Computed values

Within r²SCAN with HSE06 band edges, a native Al interstitial (Al_i) in VAlO4 (P-1) is found to have a ZPL (e⁻ capture at q = +3) of 2.97 eV, a lattice relaxation energy for electron capture by the +3 charge state of 1.12 eV, an average phonon energy for electron capture in charge state +3 of 54 meV, a classical CC-diagram barrier to nonradiative electron trapping by a defect of charge +3 of 0.76 eV, an emission peak energy for radiative electron capture in charge state +3 of 1.85 eV and an emission FWHM at 300 K for electron capture in charge state +3 of 0.66 eV. The (111) surface plane of Al20Ti2Pr (Fd-3m) (terminated by 3 Al over 3 Al and 6 Al) was studied in r²SCAN, where its WF equals 4.54 eV. Within HSE06, an O-site vacancy (V_O) in double perovskite ScBa2SbO6 (remark: further charges may be stable) is found to have a (+2/0) CTL above the VBM of 2.42 eV and a (+2/0) CTL below the CBM of 2.93 eV. Within r²SCAN, a neutral Bi-site vacancy (V_Bi) in Zr4C2BiP (P-6m2) (at the Bi-rich extreme) is found to have an E_f of 0.87 eV. The (001) surface of Ga4GeSb2Te (I-42m) (ending in half a plane of Ga over GeTe, from the bulk band edges) was studied in r²SCAN+rVV10, where its EA equals 4.00 eV. A Nb-site vacancy (V_Nb) in Pd3Nb2Se8 (Pbam) was studied in r²SCAN with HSE06 band edges, where its zero-phonon line for hole capture in charge state 0 equals 0.52 eV, its Franck–Condon shift for hole capture at charge 0 equals 0.13 eV, its average phonon energy for hole capture in charge state 0 equals 16 meV, its lower bound on the electron–phonon coupling strength (Huang–Rhys S) for hole capture at defect charge 0 equals 7.8, its classical activation barrier to radiationless hole capture at a centre of charge 0 equals 0.30 eV and its emission maximum assuming radiative hole capture by a center of charge 0 equals 0.39 eV. The Zn–Be complex (Zn_Ga–Be_i) in wurtzite GaN was studied in HSE06, where its association energy (Fermi level at the valence band maximum, > 0 is attractive) equals 1.13 eV, its association energy (Fermi level in the middle of the gap, > 0 is attractive) equals 1.47 eV, its association energy (Fermi level at the conduction band minimum, > 0 is attractive) equals 1.47 eV and its association energy (neutral defects, > 0 is attractive) equals 4.33 eV. Li at the Mg position (Li_Mg) in Mg5Rb2As4 (Cmcm) (4c (0, 0.01, 0.25)) was studied in r²SCAN+rVV10 with HSE06 band edges (remark: further charges may be stable), where its (0/-1) CTL above the VBM equals 0.54 eV and its (0/-1) CTL below the CBM equals 1.56 eV. The (101) surface of HgCdSe2 (I-42d) (ending in half a plane of Hg over Se and Cd, from the bulk band edges) was studied in HSE06, where its EA equals 5.54 eV. Within r²SCAN+rVV10 with HSE06 band edges, Ni on Pt's site in Rb2PtCl6 (Fm-3m) (remark: further charges may be stable) is found to have a PL FWHM (300 K, hole capture, initial charge -1) of 0.45 eV. Within HSE06, Mg at the Na position (Mg_Na) in Be2Na4K2O5 (P4_2/mnm) (Wyckoff position 4e at (0, 0, 0.23)) (remark: further charges may be stable) is found to have a (+1/0) CTL above the VBM of 4.00 eV and a (+1/0) CTL below the CBM of 0.14 eV. A random alloy of Sr1.9Ba1.1V2O8 (R-3m) was studied in HSE06 (remark: The cell didn't keep the structure that is given, since the atoms of one kind of site moved 0.17 Å together, so its values are those of a distorted form), where its energy of the lowest conduction band near the k-point (0.38, 0, 1.13) above the valence-band top equals 5.42 eV and its bandgap to the zone-center conduction band edge equals 5.62 eV.